{"formula": "trigonal SrRuIrO6", "sg": "#149", "xc": "r2SCAN meta-GGA", "enthalpy of formation [eV/atom]": -1.5}
{"formula": "LiVP2O7", "sg": "P21", "xc": "r2SCAN+U", "enthalpy of formation [eV/atom]": -2.6}
{"formula": "tetragonal Hg3BeSe4", "sg": "#121", "xc": "r2SCAN+rVV10", "enthalpy of formation [eV/atom]": -0.4}
{"formula": "rhombohedral rhodium(III) sulfate", "sg": "#148", "xc": "r2SCAN meta-GGA", "enthalpy of formation [eV/atom]": -1.2}